{"compound": "zincblende aluminum phosphide", "system": "+2.25% shear strain between [110] and [001]", "method": "PBE+D3", "remark": "doubtful", "CBM effective mass [m₀]": 0.32}
{"compound": "WMoSe4", "system": "two-dimensional structure, -2% biaxial strain in its plane", "method": "PET-MAD-S 1.6 (machine-learned potential)", "lowest optical phonon frequency at Γ (imaginary shown as negative) [cm^-1]": 106.1}
{"compound": "Zr3Ge3N8", "space_group": "C2", "method": "SevenNet-l3i5 (machine-learned potential)", "cell volume per atom [Å³ per atom]": 13}
{"compound": "HgCl2 (mercuric chloride)", "space_group": "R-3m", "method": "GW (G0W0@PBEsol)", "calculated smallest valence-to-conduction band gap at the same k-point [eV]": 3.468, "experimental value": "HgCl2 (Pnma): band gap = 4.4 eV"}